DFT results

Q: What does hybrid DFT (HSE06) give for the near-interfacial P_Ge defect with H incorporated in GeO2-on-Ge(001) (at a depth of 3.6 Å in the Ge from interface 1) (remark: one site in one model)?
A: The net spin moment (charge state +1) is 1 μB and the largest Hirshfeld spin of one atom, on Ge (charge state +1) is 0.35 μB.

Q: What does hybrid DFT (HSE06) give for a near-interface O vacancy at SiO2 on fully relaxed Si0.25Ge0.75(001) (2.9 Å from interface 2 in a-SiO2, coordinated by 2 Si) (remark: one site in one model)?
A: The net spin moment (charge state +1) is 1 μB, the shortest distance across the vacancy, Si-Si (charge state +1) is 3.81 Å and the largest Hirshfeld spin of one atom, on Si (charge state +1) is 0.64 μB.